Calculated properties

Q: What does GGA-PBEsol give for a (010) slab of WGeSi (Cm, No. 8) (film 6.9 angstroms in thickness)?
A: The surface energy is 2.19 J/m2.